Compound	Symmetry	System	Method	Remark	Result	measured
vacancy-ordered double perovskite Rb2PtCl6	Fm-3m	-	GGA-PBEsol	without LO-TO splitting	top zone-centre optical mode 340 cm-1	-
Nb3TaCo12	R-3m	-	GGA-PBE	-	density of electronic states g(E) within roughly 0.4 eV on either side of the Fermi level 1.009 states/eV per atom	-
alpha-AlF3	-	-	HSE06@PBE	-	calculated band gap 9.89 eV	band gap 11.0 eV (approximate value)
Ga2PN	P-4m2, No. 115	external pressure of 2 GPa	GGA-PBE	-	wavenumber of the lowest-lying optical phonon at the Brillouin zone centre (negative if imaginary) 126.8 cm-1	-
antiperovskite Sc3AlC	Pm-3m	-	DFT-LDA	-	formation energy -0.66 eV atom⁻¹	-
SnPtSe4	-	2D form, biaxially strained in plane by -3%	GGA-PBE	-	calculated minimum direct band gap 1.162 eV	-
GaAlAsSb	Pmm2, No. 25	-	SevenNet-0 (machine-learned potential)	-	wavenumber of the lowest-lying optical phonon at the Brillouin zone centre (negative if imaginary) 78.44 cm-1	-
BaSrTi2O6	Amm2	+1% biaxial strain in the (010) plane, other dimensions held	rev-vdW-DF2	-	hole effective mass (harmonic mean over directions) 1.164 m_e	-
GdGaO3	R3c, No. 161	-	MACE-MPA-0 (machine-learned potential)	-	volume per atom 11.7 Å³ per atom	-
MgCuO2	R-3m, No. 166	-	GGA-PBEsol	-	magnetic moment per atom 0.00 μB per atom	-
InGaSe2	I222, No. 23	(001) in-plane biaxial strain of +1.5%	PET-OMAD-S (machine-learned potential)	-	volume per atom 24.9 Å³ per atom	-
In3GaSbAs3	Pmm2, No. 25	-	PET-OMat-S+D3(BJ) (machine-learned potential)	-	volume per atom 28.7 Å³ per atom	-